Computed values

At the LAK on r²SCAN geometries level, a Zn atom (neighbours O at 1.93, 1.99, 2.02 and 2.05 Å; nearest metal Zn at 2.96 Å; 2.33 Å from the defect) at interstitial H (charge +1; as a hydroxyl; nearest metals Zn at 2.3 Å, Zn at 2.4 Å, Zn at 2.5 Å, Zn at 2.7 Å and Zn at 2.7 Å) in a-GaZnO (Ga:Zn = 1:5) (remark: such values missed their lab check; a learned potential made the glass; includes a lasting rearrangement of the glass) shows a quadrupole coupling C_Q of ⁶⁷Zn of 33.3 MHz and a field-gradient asymmetry η of 0.29.

According to rev-vdW-DF2, TaI3(ads) on nitrogen-terminated ε-TaN(10-11) (remark: some starts fell apart, so it may be short-lived) has a shortest bond from adsorbate Ta to surface N of 2.06 Å, a shortest bond from adsorbate Ta to surface Ta of 2.64 Å, a shortest bond from adsorbate I to surface Ta of 2.95 Å and a longest Ta-I bond length within the adsorbate of 2.95 Å.

According to RPBE on rescaled r²SCAN geometries, a free-standing (110) slab, 0.68 nm thick, of tungsten disilicide [#139] (3 atomic layers thick, [1-1-1] transport direction, T = 300 K) (remark: not checked against measurements) has a ballistic conductance per width (Fermi level shifted by -0.2 eV) of 9.07 G₀/nm, a ballistic conductance per width (Fermi level shifted by -0.1 eV) of 8.55 G₀/nm, a ballistic conductance per width (Fermi level shifted by +0.1 eV) of 5.01 G₀/nm and a ballistic conductance per width (Fermi level shifted by +0.2 eV) of 3.67 G₀/nm.

At the LDA level, Pca21-phase ZrO2 doped with 6.25% Y and 6.25% Gd (cation-site basis) and containing 3.12% compensating O vacancies (O-site basis) (σ = 0, single SQS configuration, Zr28Y2Gd2O62) (remark: a more distorted form of the stress-free polar phase is lower) shows a mean static permittivity (at fixed strain) of 30.7, a static permittivity along the long axis a (at fixed strain) of 20.7, a static permittivity along b (at fixed strain) of 26.3 and a static permittivity along the polar axis c (at fixed strain) of 45.0.

According to HSE06, an O vacancy near the interface of amorphous HfO2 on amorphous InGaZn4O7 (0.8 Å into the amorphous HfO2 from interface 2, total charge +2, reaction: H in the O vacancy + H on a nearby anion → the vacancy + H2) (remark: one path at one site in one model; the products have a lower arrangement; not checked against measurements) has a reverse barrier of 0.10 eV.

At the rev-vdW-DF2 on r²SCAN+rVV10 geometries level, the reaction Si-N + NH3 → Si-NH2 + H-N of one molecule with one Si-N bond in non-crystalline Si2N2O (representative scissile bond of 1.72 Å, attacked Si center 4-fold coordinated by N, departing N 3-fold by Si, angled 118° and 128° from that bond) (remark: the same calculation in r2SCAN+rVV10 missed its lab check on reaction energies; a learned potential made the glass; other bonds change too; the attacked bond doesn't fully break) shows a reaction energy (from the free gas and the empty glass, negative if favourable) of 1.30 eV.

At the ωB97X-D3(BJ) level, the gas-phase reaction RuO4 + SiH3OH → RuO3(OSiH3)(OH) (second reactant: a molecular model of a lone silanol, in its smallest model; surface modeled: silica) shows an activation entropy at 298 K and 1 bar (from separated reactants, singlet path) of -150.6 J/(mol K) and a zero-point contribution to the activation enthalpy (from separated reactants, singlet path) of -3.5 kJ/mol.

According to PBEsol + Landauer transport, the Σ7 (321)[-111] symmetric tilt grain boundary in fcc Au (remark: the same calculation in r2SCAN missed its lab check) has a specific resistance of 0.286 fΩ m², a mean electron reflection probability of 20.1 % and a Landauer conductance per area of 0.7019 ×10¹⁵ S/m².